| Crystal | Symmetry | Case | Method | Remark | Result |
|---|---|---|---|---|---|
| cubic GaSb | No. 216 | Sb recoil, bonded to 4 Ga, 144-atom cell at 0 K, kicked about 3° off [100], 52° from pointing at a bonded neighbour, on a line that passes 2.0 Å from the Ga atom 4.7 Å ahead, one trajectory after a recoil of 13.1 eV | DFT (r2SCAN) | not checked against measurements; the atoms were still rearranging at a trajectory's end | excess energy of the relaxed damaged cell over the undamaged cell 1.41 eV |
| AlSb | F-43m | recoiling Sb atom, bonded to 4 Al, 144-atom cell at 0 K, kicked along [0.17 -1 0.01], 48° from pointing at a bonded neighbour, on a line that passes 1.8 Å from the Al atom 4.8 Å ahead, one trajectory after a recoil of 14.3 eV | DFT (r2SCAN) | not checked against measurements | excess energy of the relaxed damaged cell over the undamaged cell 7.14 eV |
| HfO2 | - | Hf recoil, monoclinic baddeleyite structure, axes a < b < c, β = 99°, bonded to 7 O, 192-atom cell at 0 K, kicked about 3° off the line of one of its bonds, away from that neighbour, 16° from pointing at a bonded neighbour, 68° from the c axis, on a line that passes 0.6 Å from the O atom 2.1 Å ahead, one trajectory after a recoil of 61.6 eV | RPBE on r2SCAN geometries | not checked against measurements | excess energy of the relaxed damaged cell over the undamaged cell 9.23 eV |
| GaInO4Zn | - | O recoil, layered, Ga/Zn-ordered structure, axes b < a < c, bonded to 2 Ga and 2 Zn, 182-atom cell at 0 K, kicked along [-0.03 -1 -0.16], 44° from pointing at a bonded neighbour, on a line that passes 0.7 Å from the Ga atom 3.9 Å ahead, one trajectory after a recoil of 17.2 eV | RPBE on r2SCAN geometries | not checked against measurements | excess energy of the relaxed damaged cell over the undamaged cell 5.72 eV |
| Sb2Te3 | - | Sb recoil, tetradymite structure, bonded to 6 Te, 140-atom cell at 0 K, at r2SCAN+rVV10's lattice, kicked along [-1 0.13 0.87 0.07], 18° from pointing at a bonded neighbour, on a line that passes 0.9 Å from the Te atom 2.8 Å ahead | r2SCAN molecular dynamics | not checked against measurements | excess energy of the relaxed damaged cell over the undamaged cell following a recoil of 32.6 eV 3.13 eV; excess energy of the relaxed damaged cell over the undamaged cell following a recoil of 35.7 eV 3.89 eV |
| cubic MgO | No. 225 | O recoil, bonded to 6 Mg, 184-atom cell at 0 K, kicked along [0.63 1 -0.58], 40° from pointing at a bonded neighbour, on a line that passes 0.9 Å from the Mg atom 3.5 Å ahead | r2SCAN molecular dynamics | not checked against measurements | excess energy of the relaxed damaged cell over the undamaged cell following a recoil of 81 eV 10.10 eV; excess energy of the relaxed damaged cell over the undamaged cell following a recoil of 88.7 eV 10.12 eV |
| WS2 | - | recoiling S atom, 2H polytype, bonded to 3 W, 150-atom cell at 0 K, at r2SCAN+rVV10's lattice, kicked about 3° off [0001], 47° from pointing at a bonded neighbour, on a line that passes 0.2 Å from the S atom 3.1 Å ahead | r2SCAN molecular dynamics | not checked against measurements | excess energy of the relaxed damaged cell over the undamaged cell following a recoil of 35.7 eV 6.51 eV |
| AlF3 | - | Al recoil, α-AlF3 structure, bonded to 6 F, 176-atom cell at 0 K, kicked along [-0.28 1 -0.72 -0.28], 24° from pointing at a bonded neighbour, on a line that passes 0.8 Å from the F atom 1.6 Å ahead, one trajectory after a recoil of 74 eV | PBEsol on r2SCAN geometries | not checked against measurements | excess energy of the relaxed damaged cell over the undamaged cell 12.16 eV |
| cubic AlAs | No. 216 | As recoil, bonded to 4 Al, 144-atom cell at 0 K, kicked along [-0.08 -1 -0.75], 33° from pointing at a bonded neighbour, on a line that passes 0.6 Å from the As atom 4.0 Å ahead, one trajectory after a recoil of 46.9 eV | RPBE on r2SCAN geometries | not checked against measurements | excess energy of the relaxed damaged cell over the undamaged cell 11.35 eV |
| N2OSi2 | - | O recoil, sinoite structure, axes c < b < a, bonded to 2 Si, 200-atom cell at 0 K, kicked about 3° off the line of one of its bonds, towards that neighbour, 3° from pointing at a bonded neighbour, 84° from the c axis, on a line that passes 0.1 Å from the Si atom 1.6 Å ahead, one trajectory after a recoil of 51.4 eV | PBEsol on r2SCAN geometries | not checked against measurements | excess energy of the relaxed damaged cell over the undamaged cell 19.78 eV |
| cubic BN | No. 216 | N recoil, bonded to 4 B, 184-atom cell at 0 K, kicked along [0.17 -1 0.01], 48° from pointing at a bonded neighbour, on a line that passes 0.6 Å from the N atom 3.6 Å ahead, one trajectory after a recoil of 29.7 eV | HSE06 on r2SCAN geometries | not checked against measurements | excess energy of the relaxed damaged cell over the undamaged cell 15.37 eV |
| hexagonal AlN | No. 186 | Al recoil, wurtzite structure, bonded to 4 N, 192-atom cell at 0 K, kicked about 3° off [0001], 3° from pointing at a bonded neighbour, on a line that passes 0.1 Å from the N atom 1.9 Å ahead | r2SCAN molecular dynamics | not checked against measurements | excess energy of the relaxed damaged cell over the undamaged cell following a recoil of 106 eV 18.89 eV |